First-principles data

When Co2Ni3Si10 (Immm, No. 71) (+2.4% biaxial strain in the (001) plane, other dimensions held) is calculated with MACE-MPA-0 (machine-learned potential), the energy relative to the unstrained cell is 17.43 meV/atom and the mean in-plane stress, positive in tension is 8.057 GPa.